Computed values

A (010)-oriented surface of ordered MgSn0.5Ge0.5N2 (space group Pmn21) (outermost layer Mg2N2, subsurface SnGeN, from the bulk band edges) was studied in HSE, where its ionization energy equals 5.5 eV.

Experiment gives MgO (Fm-3m) an ionisation energy of 9.1 eV (UPS). Within HSE, a (110)-oriented surface of periclase (MgO) (outermost layer MgO, subsurface MgO, from the bulk band edges) is found to have an ionization energy of 6.4 eV.